{"formula": "PtPdSi2", "sg": "P21", "xc": "DFT (PBEsol)", "remark": "doubtful: it relaxed to a cell whose proportions differ from the given one's by over 8%", "DOS near EF (about ±0.2 eV) [states/eV per atom]": 0.246}
{"formula": "monoclinic barium hafnium titanium oxide Ba₃HfTi₂O₉", "sg": "Cm, no. 8", "xc": "MACE-MPA-0 (machine-learned potential)", "remark": "without LO-TO splitting", "highest Γ-point phonon frequency [cm^-1]": 760}
{"formula": "monoclinic Au₄H₃N₃", "sg": "C2, no. 5", "case": "on the lattice of Au4N3F3", "xc": "DFT (r2SCAN)", "theoretical bandgap [eV]": 0.00}
{"formula": "KAlZr2O6", "sg": "Amm2", "xc": "DFT (PBEsol)", "ΔHf [eV atom⁻¹]": -2.86}
{"formula": "orthorhombic hafnium tungsten titanium oxide HfWTi₂O₈", "sg": "Pmmm, no. 47", "xc": "DFT (PBE)", "maximum local spin moment [Bohr magnetons]": 0.490}
{"formula": "rhombohedral CdHgSTe", "sg": "R3m, no. 160", "case": "at 2 GPa", "xc": "DFT (PBE)", "V/N [Å^3/atom]": 30.2}
{"formula": "rhombohedral tantalum niobium phosphide TaNb₆P₇", "sg": "R3̄m, no. 166", "xc": "PET-MAD-S 1.6 (machine-learned potential)", "ΔHf [eV atom⁻¹]": -0.66}
{"formula": "cubic cobalt iron oxide CoFe₂O₄", "sg": "Fd3̄m, no. 227", "case": "+1.5% biaxial strain in the (001) plane", "xc": "DFT (PBEsol)", "theoretical bandgap [eV]": 0.00}
{"formula": "monoclinic zirconium molybdenum sulfide ZrMoS₄", "sg": "P2/m, no. 10", "xc": "optB88-vdW", "remark": "doubtful: it includes the strain energy of another functional's geometry", "ΔHf [eV atom⁻¹]": -1.30}
{"formula": "orthorhombic scandium indium aluminum nitride Sc₂In₂AlN₅", "sg": "Imm2, no. 44", "case": "+6.75% shear strain between [100] and [010]", "xc": "SevenNet-0 (machine-learned potential)", "energy relative to the unstrained structure [meV per atom]": 18.11, "shear stress σs [GPa]": 7.427}
{"formula": "PdV2O4", "sg": "Imma", "xc": "DFT (r2SCAN)", "total magnetic moment per atom [μB per atom]": 0.55}
{"formula": "tetragonal Ba₃OP₂Zn", "sg": "P4/mmm, no. 123", "xc": "SevenNet-l3i5 (machine-learned potential)", "remark": "without LO-TO splitting", "highest Γ-point phonon frequency [cm^-1]": 396}
{"formula": "Cs2AgYCl6", "sg": "Fm-3m", "xc": "SevenNet-l3i5 (machine-learned potential)", "polycrystalline longitudinal sound velocity [km/s]": 3.006, "transverse acoustic velocity vT in polycrystalline form [km/s]": 1.399, "ΘD (elastic) [K]": 147.7}
{"formula": "Rb2Mg2SbBi", "sg": "P4mm", "xc": "PET-OMat-S (machine-learned potential)", "shear modulus (VRH average) [GPa]": 11.96, "VRH-averaged elastic modulus E [GPa]": 29.50, "elastic stiffness coefficient c11 [GPa]": 42.77, "elastic stiffness coefficient c12 [GPa]": 8.84, "elastic stiffness coefficient c13 [GPa]": 10.61, "elastic stiffness coefficient c33 [GPa]": 24.61}
{"formula": "cubic calcium lanthanum bismuth oxide CaLaBi₂O₆", "sg": "Fm3̄m, no. 225", "xc": "DFT (PBE)", "remark": "doubtful", "DOS near EF (about ±0.2 eV) [states/eV per atom]": 0.491}
{"formula": "PbSi7C8", "sg": "P3m1", "xc": "PET-OMat-S (machine-learned potential)", "remark": "without LO-TO splitting", "highest Γ-point phonon frequency [cm^-1]": 895}